First-principles data

DFT-HSE06 run on ZnBeS2 (110) surface (Pna21), top layer BeS, then BeS, from the bulk band edges finished: ionization energy = 7.0 eV
DFT-HSE06 run on AgB4O6F (001) surface (C2), top layer F, then B, from the bulk band edges finished: ionization energy = 8.7 eV
DFT-HSE06 run on ordered CuIn0.5Ga0.5TeSe (20-1) surface (C2), top layer CuInSe2, then Te, from the bulk band edges finished: ionization energy = 5.3 eV
DFT-r2SCAN run on La2Zn2O5 (010) surface (Pnma), top layer ZnO, then O, from the bulk band edges finished: ionization energy = 4.7 eV
DFT-r2SCAN run on ordered Ba0.5Ca0.5Ga2O4 (100) surface (Imm2), top layer BaCaO2, then O, from the bulk band edges finished: ionization energy = 5.7 eV
DFT-HSE06 run on Al2(CN2)3 (R-3c), (10-11) surface, ending in N over CN, from the bulk band edges finished: ionization energy = 8.3 eV
DFT-r2SCAN run on VRhAs (001) surface (Pnma), top layer V, then As, from the bulk band edges finished: ionization energy = 4.1 eV
r2SCAN+U run on Ba2Ti6O13 (001) surface (C2/m), top layer O, then Ti (out of BaTi) and O, from the bulk band edges finished: ionization energy = 3.3 eV
DFT-HSE06 run on ZnO (11-20) surface (P63mc), top layer ZnO, then ZnO, from the bulk band edges finished: ionization energy = 6.9 eV; vs expt.: ZnO (zincite, P63mc): ionisation energy 7.8 eV (film, nanostructure, nanocrystalline coating, surface not cleaned in vacuum, XPS valence band edge)
DFT-r2SCAN run on ordered BeSiAs1.5P0.5 (11-1) surface (C2), top layer BeAs, then SiAs, from the bulk band edges finished: ionization energy = 5.4 eV
DFT-r2SCAN run on Sr3ZnO4 (221) surface (Cmmm), top layer O, then SrZn, from the bulk band edges finished: ionization energy = 4.1 eV
r2SCAN+rVV10 run on BaP2 (10-1) surface (P21/c), top layer Ba, then Ba and P, from the bulk band edges finished: ionization energy = 3.1 eV
DFT-HSE06 run on Bi3GaS6 (010) surface (Cmc21), top layer 2 S, then S and 3 Bi, from the bulk band edges finished: ionization energy = 6.7 eV
DFT-HSE06 run on Cu2ZrF8 (001) surface (I222), top layer 2 F, then Cu and 2 F, from the bulk band edges finished: ionization energy = 9.8 eV
DFT-HSE06 run on Gd2(C3H2O6)3·6H2O (01-12) surface (R32), top layer O (out of HO), then C, H (out of HO) and CHO, from the bulk band edges finished: ionization energy = 8.2 eV
r2SCAN+U run on Co2B2O5 (P-1), (10-1) surface, ending in O over CoB, from the bulk band edges finished: ionization energy = 6.1 eV
r2SCAN+rVV10 run on BaTe3 (P-421m), (100) surface, ending in Te over BaTe, from the bulk band edges finished: ionization energy = 5.4 eV
DFT-HSE06 run on Dion–Jacobson RbNdTa2O7 (102) surface (P4/mmm), top layer a half-occupied layer of O, then O and O, from the bulk band edges (remark: 4f levels left out) finished: ionization energy = 7.3 eV
DFT-r2SCAN run on Ba2TaO5 (001) surface (Pnma), top layer Ba, then O, from the bulk band edges finished: ionization energy = 4.3 eV
r2SCAN+U run on Sr3Ni2O6 (10-11) surface (R-3c), top layer a half-occupied layer of Ni, then O, from the bulk band edges finished: ionization energy = 5.0 eV
DFT-r2SCAN run on Ba2LaFe3O9 (01-12) surface (P-3m1), top layer a half-occupied layer of O, then BaFeO and 2 O, from the bulk band edges finished: ionization energy = 4.9 eV
DFT-HSE06 run on Bi4O7 (100) surface (P-1), top layer a half-occupied layer of Bi2O2, then BiO2, from the bulk band edges finished: ionization energy = 5.4 eV
DFT-HSE06 run on DyNiBi (F-43m), (100) surface, ending in half a plane of Ni over DyBi, from the bulk band edges (remark: 4f levels left out) finished: ionization energy = 3.6 eV
DFT-HSE06 run on perovskite NaNiF3 (001) surface, top layer 2 F, then F, from the bulk band edges finished: ionization energy = 8.1 eV
r2SCAN+rVV10 run on CH5B9Br5Cs (001) surface (P4/nmm), top layer a half-occupied layer of Cs, then Br, from the bulk band edges finished: ionization energy = 5.2 eV
r2SCAN+rVV10 run on Nb2Se9 (1-10) surface (P-1), top layer Se, then Se and Se, from the bulk band edges finished: ionization energy = 5.0 eV
r2SCAN+rVV10 run on HfSe3 (P21/m), (001) surface, ending in 2 Se over Hf, from the bulk band edges finished: ionization energy = 5.6 eV
DFT-HSE06 run on Mg2Si (Fm-3m), (111) surface, ending in Mg over Si, from the bulk band edges finished: ionization energy = 3.4 eV
r2SCAN+U run on Mn2Nb2O7 (021) surface (C2/m), top layer O, then O, from the bulk band edges finished: ionization energy = 7.1 eV
DFT-r2SCAN run on M'-YTaO4 (010) surface (P2/c), top layer 2 O, then Y, from the bulk band edges finished: ionization energy = 7.9 eV
r2SCAN+rVV10 run on Si2TeSe3 (Cm), (40-1) surface, ending in Se over Se, from the bulk band edges finished: ionization energy = 5.8 eV
DFT-HSE06 run on BiInTe (100) surface (Pnma), top layer InTe, then Bi, from the bulk band edges finished: ionization energy = 5.4 eV